DFT results

Formula; Functional; Remark; E_max(proposed path) − E(adsorbed reactant) [eV]
the reaction CH3C* → CH3* + C* on Si/Ti-terminated Ti5Si3(0001); RPBE//rev-vdW-DF2; "the program warned about an electronic state; the barrier may be far too high, as the top wasn't joined to the reactant; no saddle, as the path falls straight to the products"; 1.53